1. AgGaAl (P3m1): r²SCAN ΔEf 0.01 eV atom⁻¹